Simulation summary

compound  space group  functional  remark  ΔE_mix vs. P6̄m2 AlBNAs and P6̄m2 AlBNP [meV atom⁻¹]
hexagonal Al₄B₄N₄As₃P  P6̄m2, no. 187  LDA  doubtful: it includes the strain energy of another functional's geometry  -3.453
hexagonal Al₄B₄N₄AsP₃  P6̄m2, no. 187  LDA  -  -3.406
Al2B2N2AsP  Pmm2  LDA  -  -4.570